Simulation summary

ZnInGaO4 (R3m), As on O's site, ordered model, (1 Ga + 3 Zn)-coordinated O site, charge -1, no free-carrier scattering, 1e20 defects/cm³
functional: r2SCAN + T-matrix and Boltzmann transport
remark: this method missed its lab check on dopants that give free carriers; the defect's scattering is probably a little low; the change in the bonds probably reaches beyond the atoms calculated; the real, disordered material conducts heat much less well
mean defect-induced phonon scattering rate at 0.5 THz: 0.035 ns⁻¹
mean defect-induced phonon scattering rate at 1 THz: 0.85 ns⁻¹
mean defect-induced phonon scattering rate at 1.5 THz: 12 ns⁻¹
mean defect-induced phonon scattering rate at 2 THz: 160 ns⁻¹
mean defect-induced phonon scattering rate at 3 THz: 76 ns⁻¹
mean defect-induced phonon scattering rate at 4 THz: 95 ns⁻¹

zinc-blende Ge0.5Si0.5, interstitial P (P_i), modeled as ordered, q = -1 defects at 1E20/cm³, no phonon scattering by electrons or holes
functional: r2SCAN + T-matrix and Boltzmann transport
remark: this method missed its lab check on dopants that give free carriers; the real, disordered material conducts heat much less well
mean defect-induced phonon scattering rate at 0.5 THz: 0.22 ns⁻¹
mean defect-induced phonon scattering rate at 1 THz: 16 ns⁻¹
mean defect-induced phonon scattering rate at 1.5 THz: 60 ns⁻¹
mean defect-induced phonon scattering rate at 2 THz: 29 ns⁻¹
mean defect-induced phonon scattering rate at 3 THz: 98 ns⁻¹
mean defect-induced phonon scattering rate at 4 THz: 84 ns⁻¹

β-Ga2O3 (C2/m), Nb on Ga's site, octahedral Ga site, charge +1, 1 unpaired electron, no free-carrier scattering, 1e20 defects/cm³
functional: HSE06 (partly with r2SCAN force constants) + T-matrix and Boltzmann transport
remark: the same calculation in r2SCAN missed its lab check on dopants that give free carriers; the defect's scattering is probably a little low; leaves out scattering by the defect's spin or reorientation
mean defect-induced phonon scattering rate at 1.5 THz: 0.59 ns⁻¹
mean defect-induced phonon scattering rate at 2 THz: 4.0 ns⁻¹
mean defect-induced phonon scattering rate at 3 THz: 47 ns⁻¹
mean defect-induced phonon scattering rate at 4 THz: 49 ns⁻¹
mean defect-induced phonon scattering rate at 6 THz: 28 ns⁻¹